HSE06 predicts that C_Si near the SiO2/4H-SiC heterointerface, model 3 with both polar faces (1.6 Å from the SiO2/4H-SiC(000-1) interface (C face, interface 2), on the SiC side, site bonded to 4 C) (remark: one site in one model; a metastable level; this method missed its lab check; includes rebonding) has a vertical level above valence band of 4H-SiC (charge +2 to +1) of 0.99 eV, a relaxation energy after the vertical transition (charge +2 to +1) of 0.84 eV and a mass-weighted displacement ΔQ between the charge states (+2/+1) of 3.8 amu^½ Å.
HSE06 predicts that an interstitial C atom close to the interface between Al2O3 and 4H-SiC(0001) (3.1 Å inside the a-Al2O3 layer from interface 1, the (0001) Si face of 4H-SiC, (1 Al, 2 O) bonding in the +2 charge state, 4 Al in the -4 charge state) (remark: one site in one model; a metastable level; its depth differs with its charge; this method missed its lab check; includes rebonding) has a vertical level above valence band of 4H-SiC (charge +1 to 0) of 3.32 eV, a relaxation energy after the vertical transition (charge +1 to 0) of 2.33 eV and a mass-weighted displacement ΔQ between the charge states (+1/0) of 9.0 amu^½ Å.